Computed values

Crystal; System; Theory; Remark; min. Ir-Ir bond distance [Å]; Longest Ir–Ir bond length [Å]; Ir(surface)-C(adsorbate) bond distance [Å]
(2×2)-O_fcc/Ir(111) at θ_O = 0.25; "surface Ir atom (bonded to 9 Ir, and to C of the adsorbate; 1.2 Å below the adsorbate-free surface's top heavy atom) beside intact adsorbed hexafluoroacetylacetone (enol), coverage = 0.98/nm2"; r²SCAN+rVV10; a bond of the surface opens; 2.67; 2.78; 2.15